## LaNaPo2 (R-3m, #166)
r²SCAN+rVV10 results
average QTAIM atomic volume of Na: 10.6 Å^3
average QTAIM atomic volume of La: 24.6 Å^3
average QTAIM atomic volume of Po: 55.1 Å^3

## Ba-La-Ru compound BaLa2Ru (Pmmn, #59)
DFT-r2SCAN results
average QTAIM atomic volume of Ba: 50.3 Å^3
average QTAIM atomic volume of La: 35.6 Å^3
average QTAIM atomic volume of Ru: 33.7 Å^3

## yttrium iridium boride Y2Ir5B4 (Fmmm, #69)
DFT-r2SCAN results
average QTAIM atomic volume of Y: 14.2 Å^3
average QTAIM atomic volume of Ir: 18.4 Å^3
average QTAIM atomic volume of B: 7.8 Å^3

## Mo-Rh-Zn compound Mo2Rh3Zn (P4/mmm, #123)
DFT-r2SCAN results
average QTAIM atomic volume of Mo: 13.3 Å^3
average QTAIM atomic volume of Rh: 15.7 Å^3
average QTAIM atomic volume of Zn: 10.9 Å^3

## Ta-W compound Ta4W5 (P-3m1, #164)
DFT-r2SCAN results
average QTAIM atomic volume of Ta: 14.7 Å^3
average QTAIM atomic volume of W: 18.3 Å^3

## Pd-Pt-Sn compound PdPtSn2 (P2_1/m, #11)
DFT-r2SCAN results
average QTAIM atomic volume of Pd: 19.2 Å^3
average QTAIM atomic volume of Pt: 21.8 Å^3
average QTAIM atomic volume of Sn: 18.3 Å^3

## AsSe2 (C2/m)
r²SCAN+rVV10 results
average QTAIM atomic volume of As: 18.9 Å^3
average QTAIM atomic volume of Se: 28.9 Å^3

## rubidium magnesium vanadium iodide RbMgVI6 (C2, #5)
r²SCAN+U+rVV10 results
average QTAIM atomic volume of Rb: 30.4 Å^3
average QTAIM atomic volume of Mg: 6.4 Å^3
average QTAIM atomic volume of V: 11.8 Å^3
average QTAIM atomic volume of I: 51.0 Å^3